Relaxed structures from a DFT study of N on O's site next to Ti on Mg's site in MgO (Fm-3m)

They can include metastable forms, forms that only their symmetry keeps from distorting, and reference structures, such as a clean host or a free molecule. Many lattices were held, and may come from another functional. Learned potentials proposed many of the starting structures, and made any amorphous part.

A supercell with the defect (38 Mg, 1 N, 38 O and 1 Ti atoms, net moment 1 μB), relaxed in r2SCAN:
78
Lattice="-6.3057 4.2038 -6.3057 4.2038 6.3057 -6.3057 6.3057 -4.2038 -6.3057" pbc="T T T"
O 4.184 6.306 -16.795
Mg 2.102 4.212 -14.724
O 4.203 4.201 -14.71
Mg 6.306 4.201 -14.713
O 2.099 6.302 -14.706
Mg 4.2 6.305 -14.711
Ti 2.102 1.969 -12.611
O -0.03 2.123 -12.611
O 4.235 2.121 -12.611
Mg 6.318 2.101 -12.611
O 8.407 2.104 -12.611
Mg -0.009 4.213 -12.611
O 2.103 4.175 -12.611
Mg 4.214 4.21 -12.611
O 6.309 4.205 -12.611
O 0.002 6.307 -12.611
Mg 2.099 6.312 -12.611
O 4.202 6.299 -12.611
Mg -0.001 8.432 -12.611
Mg 2.102 -0.017 -10.494
O 4.224 0.001 -10.489
Mg 6.307 0 -10.506
O 8.405 0.001 -10.512
O -2.105 2.102 -10.51
Mg -0.01 2.1 -10.499
O 2.102 2.122 -10.479
Mg 4.215 2.099 -10.498
O 6.31 2.101 -10.509
Mg 8.406 2.103 -10.505
Mg -2.099 4.204 -10.512
O 0.005 4.204 -10.515
Mg 2.102 4.212 -10.499
O 4.203 4.201 -10.512
Mg 6.306 4.201 -10.51
O -2.101 6.307 -10.514
Mg 0 6.308 -10.513
O 2.099 6.302 -10.517
Mg 4.2 6.305 -10.511
Mg -2.103 8.409 -10.51
O -0.001 8.397 -10.497
O 4.201 -2.102 -8.407
Mg 6.296 -2.104 -8.418
O 2.101 0 -8.404
Mg 4.207 0.001 -8.405
O 6.31 0 -8.402
Mg -2.103 2.104 -8.407
O 0 2.101 -8.404
Mg 2.102 2.103 -8.395
O 4.204 2.103 -8.404
Mg 6.306 2.105 -8.404
Mg -4.204 4.187 -8.423
O -2.082 4.205 -8.428
Mg 0.002 4.203 -8.411
O 2.099 4.204 -8.405
Mg 4.203 4.205 -8.407
O 6.305 4.194 -8.42
O -4.203 6.326 -8.438
Mg -2.091 6.303 -8.419
O 0.004 6.305 -8.408
Mg 2.1 6.307 -8.412
O 4.184 6.306 -8.428
Mg 4.194 -2.099 -6.306
Mg 2.103 0 -6.306
O 4.201 0.004 -6.306
O -2.09 2.092 -6.306
Mg 0 2.099 -6.306
O 2.098 2.099 -6.306
Mg 4.205 2.106 -6.306
Mg -2.087 4.187 -6.306
O 0.002 4.204 -6.306
Mg 2.099 4.203 -6.306
O 4.19 4.194 -6.306
N -4.204 4.282 -6.306
Mg 4.189 6.289 -6.306
O 2.101 0 -4.207
Mg -2.103 2.104 -4.205
O 0 2.101 -4.207
Mg 2.102 2.103 -4.216

A supercell with the defect (38 Mg, 1 N, 38 O and 1 Ti atoms, net moment 1 μB), relaxed in HSE06:
78
Lattice="-6.3057 4.2038 -6.3057 4.2038 6.3057 -6.3057 6.3057 -4.2038 -6.3057" pbc="T T T"
O 4.182 6.306 -16.794
Mg 2.102 4.213 -14.725
O 4.203 4.201 -14.71
Mg 6.306 4.202 -14.713
O 2.099 6.301 -14.705
Mg 4.201 6.305 -14.712
Ti 2.103 1.973 -12.611
O -0.022 2.124 -12.611
O 4.228 2.123 -12.611
Mg 6.317 2.101 -12.611
O 8.408 2.104 -12.611
Mg -0.01 4.215 -12.611
O 2.104 4.168 -12.611
Mg 4.215 4.211 -12.611
O 6.308 4.205 -12.611
O 0.003 6.307 -12.611
Mg 2.099 6.313 -12.611
O 4.202 6.298 -12.611
Mg -0.001 8.437 -12.611
Mg 2.102 -0.018 -10.498
O 4.225 0 -10.488
Mg 6.307 0 -10.506
O 8.404 0.001 -10.512
O -2.103 2.102 -10.511
Mg -0.011 2.099 -10.498
O 2.103 2.123 -10.485
Mg 4.216 2.099 -10.497
O 6.31 2.102 -10.51
Mg 8.406 2.103 -10.506
Mg -2.099 4.204 -10.511
O 0.005 4.204 -10.515
Mg 2.102 4.213 -10.498
O 4.203 4.201 -10.512
Mg 6.306 4.202 -10.51
O -2.102 6.307 -10.513
Mg 0 6.309 -10.513
O 2.099 6.301 -10.518
Mg 4.201 6.305 -10.511
Mg -2.103 8.41 -10.51
O -0.001 8.396 -10.496
O 4.203 -2.102 -8.406
Mg 6.295 -2.104 -8.419
O 2.101 0.001 -8.405
Mg 4.207 0.001 -8.406
O 6.311 0 -8.402
Mg -2.103 2.103 -8.406
O 0.001 2.101 -8.405
Mg 2.102 2.103 -8.396
O 4.203 2.103 -8.404
Mg 6.306 2.105 -8.404
Mg -4.204 4.186 -8.419
O -2.081 4.204 -8.429
Mg 0.001 4.203 -8.411
O 2.099 4.205 -8.405
Mg 4.203 4.206 -8.407
O 6.304 4.192 -8.421
O -4.203 6.327 -8.432
Mg -2.09 6.303 -8.42
O 0.004 6.305 -8.407
Mg 2.1 6.307 -8.411
O 4.182 6.306 -8.429
Mg 4.195 -2.099 -6.306
Mg 2.103 0 -6.306
O 4.201 0.003 -6.306
O -2.088 2.091 -6.306
Mg 0 2.099 -6.306
O 2.098 2.098 -6.306
Mg 4.205 2.107 -6.306
Mg -2.091 4.186 -6.306
O 0.001 4.205 -6.306
Mg 2.099 4.203 -6.306
O 4.19 4.193 -6.306
N -4.204 4.284 -6.306
Mg 4.193 6.288 -6.306
O 2.101 0.001 -4.206
Mg -2.103 2.104 -4.205
O 0.001 2.101 -4.207
Mg 2.102 2.103 -4.215

A supercell with the defect (38 Mg, 1 N, 38 O and 1 Ti atoms, net moment 1 μB), relaxed in PBEsol:
78
Lattice="-6.3057 4.2038 -6.3057 4.2038 6.3057 -6.3057 6.3057 -4.2038 -6.3057" pbc="T T T"
O 4.185 6.306 -16.796
Mg 2.103 4.21 -14.721
O 4.202 4.201 -14.71
Mg 6.305 4.201 -14.712
O 2.099 6.302 -14.705
Mg 4.2 6.305 -14.711
Ti 2.102 1.968 -12.611
O -0.023 2.122 -12.611
O 4.228 2.121 -12.611
Mg 6.317 2.102 -12.611
O 8.408 2.105 -12.611
Mg -0.007 4.212 -12.611
O 2.104 4.169 -12.611
Mg 4.212 4.209 -12.611
O 6.308 4.205 -12.611
O 0.003 6.307 -12.611
Mg 2.099 6.312 -12.611
O 4.201 6.299 -12.611
Mg -0.001 8.432 -12.611
Mg 2.102 -0.014 -10.495
O 4.223 0 -10.49
Mg 6.307 -0.001 -10.506
O 8.405 0 -10.511
O -2.104 2.102 -10.511
Mg -0.006 2.099 -10.502
O 2.102 2.122 -10.485
Mg 4.211 2.098 -10.502
O 6.309 2.102 -10.51
Mg 8.406 2.103 -10.505
Mg -2.099 4.204 -10.512
O 0.005 4.204 -10.515
Mg 2.103 4.211 -10.501
O 4.202 4.201 -10.513
Mg 6.305 4.201 -10.51
O -2.102 6.306 -10.513
Mg 0 6.308 -10.512
O 2.099 6.302 -10.518
Mg 4.2 6.305 -10.511
Mg -2.103 8.409 -10.51
O -0.001 8.398 -10.498
O 4.202 -2.102 -8.406
Mg 6.299 -2.105 -8.415
O 2.101 0.001 -8.405
Mg 4.207 0 -8.405
O 6.311 0 -8.402
Mg -2.103 2.104 -8.407
O 0.001 2.101 -8.405
Mg 2.102 2.103 -8.396
O 4.204 2.103 -8.404
Mg 6.305 2.104 -8.405
Mg -4.204 4.189 -8.422
O -2.083 4.204 -8.427
Mg 0.002 4.203 -8.412
O 2.099 4.204 -8.406
Mg 4.203 4.205 -8.407
O 6.305 4.194 -8.419
O -4.203 6.326 -8.432
Mg -2.095 6.302 -8.415
O 0.004 6.305 -8.407
Mg 2.1 6.307 -8.412
O 4.185 6.306 -8.427
Mg 4.195 -2.099 -6.306
Mg 2.102 0 -6.306
O 4.201 0.003 -6.306
O -2.091 2.093 -6.306
Mg 0 2.1 -6.306
O 2.098 2.099 -6.306
Mg 4.205 2.106 -6.306
Mg -2.088 4.19 -6.306
O 0.002 4.205 -6.306
Mg 2.099 4.203 -6.306
O 4.192 4.195 -6.306
N -4.204 4.287 -6.306
Mg 4.191 6.291 -6.306
O 2.101 0.001 -4.206
Mg -2.103 2.104 -4.204
O 0.001 2.101 -4.207
Mg 2.102 2.103 -4.215

A supercell with the defect (38 Mg, 1 N, 38 O and 1 Ti atoms, net moment 1 μB), relaxed in RPBE:
78
Lattice="-6.3057 4.2038 -6.3057 4.2038 6.3057 -6.3057 6.3057 -4.2038 -6.3057" pbc="T T T"
O 4.185 6.306 -16.796
Mg 2.103 4.212 -14.722
O 4.202 4.201 -14.71
Mg 6.305 4.201 -14.713
O 2.099 6.302 -14.706
Mg 4.201 6.306 -14.711
Ti 2.102 1.966 -12.611
O -0.03 2.122 -12.611
O 4.235 2.121 -12.611
Mg 6.319 2.101 -12.611
O 8.408 2.104 -12.611
Mg -0.008 4.213 -12.611
O 2.104 4.176 -12.611
Mg 4.213 4.21 -12.611
O 6.308 4.205 -12.611
O 0.002 6.307 -12.611
Mg 2.099 6.312 -12.611
O 4.202 6.3 -12.611
Mg -0.001 8.433 -12.611
Mg 2.102 -0.016 -10.496
O 4.222 0.001 -10.491
Mg 6.308 -0.001 -10.506
O 8.406 0.001 -10.512
O -2.105 2.102 -10.51
Mg -0.008 2.099 -10.501
O 2.102 2.122 -10.478
Mg 4.213 2.098 -10.5
O 6.31 2.101 -10.509
Mg 8.406 2.103 -10.506
Mg -2.099 4.204 -10.512
O 0.005 4.204 -10.515
Mg 2.103 4.212 -10.5
O 4.202 4.201 -10.512
Mg 6.305 4.201 -10.51
O -2.102 6.306 -10.513
Mg 0 6.308 -10.512
O 2.099 6.303 -10.517
Mg 4.201 6.306 -10.511
Mg -2.102 8.409 -10.51
O -0.001 8.398 -10.498
O 4.201 -2.102 -8.407
Mg 6.298 -2.105 -8.416
O 2.101 0 -8.404
Mg 4.207 0 -8.405
O 6.311 0 -8.402
Mg -2.103 2.104 -8.406
O 0 2.101 -8.404
Mg 2.102 2.103 -8.394
O 4.204 2.102 -8.404
Mg 6.306 2.104 -8.405
Mg -4.204 4.188 -8.421
O -2.084 4.204 -8.426
Mg 0.002 4.203 -8.411
O 2.1 4.205 -8.405
Mg 4.203 4.206 -8.407
O 6.305 4.194 -8.419
O -4.203 6.325 -8.439
Mg -2.093 6.302 -8.417
O 0.004 6.305 -8.408
Mg 2.1 6.307 -8.411
O 4.185 6.306 -8.426
Mg 4.193 -2.099 -6.306
Mg 2.102 0 -6.306
O 4.201 0.003 -6.306
O -2.091 2.093 -6.306
Mg -0.001 2.1 -6.306
O 2.099 2.1 -6.306
Mg 4.206 2.106 -6.306
Mg -2.088 4.188 -6.306
O 0.002 4.204 -6.306
Mg 2.099 4.203 -6.306
O 4.192 4.194 -6.306
N -4.204 4.279 -6.306
Mg 4.191 6.29 -6.306
O 2.101 0 -4.207
Mg -2.103 2.104 -4.205
O 0 2.101 -4.207
Mg 2.102 2.103 -4.217
